At the BEEF-vdW level, the (0001) surface of La4Zn2In (R-3m) (8.4 Å film) (remark: doubtful: it includes the strain energy of another functional's geometry) shows a surface energy σ of 0.74 J/m².
According to PET-OMAD-S (machine-learned potential), a (11-20)-oriented KIrSe2 surface (#166) (5.8 Å thick) has a surface energy σ of 0.85 J/m².
At the PBEsol level, a (11-20)-oriented HfZr2SiC4 surface (#156) (5.2 Å thick) shows a surface energy σ of 1.75 J/m².
According to r2SCAN+SOC, a (100)-oriented MoIr2 surface (#62) (7.1 Å thick) (remark: doubtful: it includes the strain energy of another functional's geometry) has a surface energy σ of 3.09 J/m².
At the r²SCAN level, a (001)-oriented perovskite YGaO3 surface (7.9 Å thick) shows a surface energy σ of 1.57 J/m².
According to PBEsol, a (11-20)-oriented RhNi2Te6 surface (#162) (6.7 Å thick) has a surface energy σ of 0.68 J/m².
At the PBEsol level, a (010)-oriented Y2S2Se surface (#71) (10.7 Å thick) shows a surface energy σ of 0.47 J/m².
According to r²SCAN, a (010)-oriented CuSnSbSe3 surface (#11) (8.0 Å thick) (remark: doubtful: it includes the strain energy of another functional's geometry) has a surface energy σ of 0.17 J/m².
According to vdW-DF2, a (100)-oriented Ta4FeCo surface (#97) (9.0 Å thick) (remark: doubtful: it includes the strain energy of another functional's geometry) has a surface energy σ of 2.40 J/m².
According to HSE06, a (110)-oriented Pt2Au surface (#139) (9.9 Å thick) (remark: doubtful: it includes the strain energy of another functional's geometry) has a surface energy σ of 1.68 J/m².
According to PBEsol, a (11-20)-oriented CaYPt4Sn2 surface (#187) (4.5 Å thick) has a surface energy σ of 1.20 J/m².
According to WC, a (0001)-oriented Ir3Rh surface (#194) (4.4 Å thick) (remark: doubtful: it includes the strain energy of another functional's geometry) has a surface energy σ of 2.51 J/m².
According to PBEsol, a (11-20)-oriented RuCo2Ni surface (#160) (7.6 Å thick) has a surface energy σ of 2.77 J/m².
According to TM, the (001) surface of TiPt (Pnma) (10.9 Å film) (remark: doubtful: it includes the strain energy of another functional's geometry) has a surface energy σ of 2.47 J/m².
At the HSE06 level, a (100)-oriented Hf4AlP surface (#97) (9.8 Å thick) (remark: doubtful: it includes the strain energy of another functional's geometry) shows a surface energy σ of 2.52 J/m².
According to SevenNet-0 (machine-learned potential), a (001)-oriented WMo2Si6 surface (#69) (20.3 Å thick) has a surface energy σ of 1.17 J/m².
According to r²SCAN, a (001)-oriented Y4PdNi surface (#15) (7.7 Å thick) has a surface energy σ of 1.09 J/m².
According to PET-MAD-S 1.6 (machine-learned potential), a (110)-oriented Mg3Sc4Hf surface (#123) (11.4 Å thick) has a surface energy σ of 1.18 J/m².
According to r2SCAN+SOC, a (010)-oriented In2Al3P4Sb surface (#8) (8.2 Å thick) (remark: doubtful: it includes the strain energy of another functional's geometry) has a surface energy σ of 0.74 J/m².
At the HSE06 level, a (100)-oriented Mg4PtCu surface (#97) (6.4 Å thick) (remark: doubtful: it includes the strain energy of another functional's geometry) shows a surface energy σ of 1.13 J/m².
At the WC level, a (100)-oriented WRh2Cu surface (#139) (9.6 Å thick) (remark: doubtful: it includes the strain energy of another functional's geometry) shows a surface energy σ of 3.06 J/m².
At the TPSS level, a (010)-oriented SrN6 surface (#70) (5.7 Å thick) (remark: doubtful: it includes the strain energy of another functional's geometry) shows a surface energy σ of 0.23 J/m².
According to r²SCAN, a (10-10)-oriented V3Mo3Si2 surface (#155) (7.8 Å thick) has a surface energy σ of 2.96 J/m².
At the r²SCAN level, the (110) surface of TiAu2Cu (P4/mmm) (6.3 Å film) shows a surface energy σ of 1.38 J/m².